Within r2SCAN ΔSCF on r2SCAN+rVV10 geometries, a Si atom (in C7H18NSi, which has no bond to the surface; bonded to N and 3 C) of reacted trimethyl(pyrrolidino)silane (turned into C7H18NSi (with H from the slab, with no bond to the surface)) on TiN(111) with a complete O monolayer at the would-be N positions and 1/3 ML of H bound to O (surface concentration Γ = 1.08 nm⁻²) (remark: not checked against measurements; an idealized termination; other products may be lower) is found to have an initial-state part of the Si 2p3/2 shift (relative to Si bonded to N and 3 C in gaseous SiMe3(NC4H8), after adding the adsorbate-free surface's work function) of 2.02 eV.

A Si atom (bonded to 3 C and Cl) of intact adsorbed SiMe3Cl on clean NiSi(010) surface (indexed in Pnma with b as the shortest axis) (surface concentration Γ = 0.89 nm⁻²) was studied in r2SCAN ΔSCF on r2SCAN+rVV10 geometries (remark: its lab check passed, but had no case like this; the thin slab distorts; the surface is metastable, as it has a lower form; at best metastable, as a reacted form is lower), where its Si 2p3/2 CLS in the initial-state approximation, relative to the substrate peak equals 0.20 eV.

Within r2SCAN ΔSCF on r2SCAN+rVV10 geometries, a Si atom (bonded to 2 H and 2 I) of intact adsorbed SiH2I2 on p(2×2) asymmetric-dimer reconstruction of clean Si(100) (surface concentration Γ = 0.85 nm⁻²) (remark: its lab check passed, but had no case like this; at best metastable, as a reacted form is lower) is found to have a Si 2p3/2 CLS in the initial-state approximation, relative to the substrate peak of 2.00 eV.

A Si atom (bonded to O and 3 C) of intact adsorbed SiMe3(OMe) on bare Mo(110) (coverage 0.89 per nm²) was studied in r2SCAN ΔSCF on r2SCAN+rVV10 geometries (remark: not checked against measurements), where its initial-state part of the Si 2p3/2 shift (relative to Si bonded to O and 3 C in gaseous SiMe3(OMe), after adding the adsorbate-free surface's work function) equals 1.91 eV.

Within r2SCAN ΔSCF on r2SCAN+rVV10 geometries, a surface Si atom (bonded to 2 Si and Ge; 0.9 Å below the surface's top heavy atom) of buckled-dimer Si0.5Ge0.5(100)p(2×2) surface without adsorbates (remark: one random arrangement of the alloy) is found to have a Si 2p3/2 CLS in the initial-state approximation, relative to the substrate peak of 0.39 eV.